Computed values

SiFI2 on Si-terminated tetragonal MoSi2(112) by RPBE//rev-vdW-DF2 (remark: the same calculation in rev-vdW-DF2 missed its lab check) => formation energy with HF(g), SiH4(g), HI(g) and H2(g) as reference species -2.69 eV